Crystal; Space group; Functional; E − EWZ [meV atom⁻¹]
zinc-blende GaN; F-43m; GFN1-xTB (tight binding); -10.84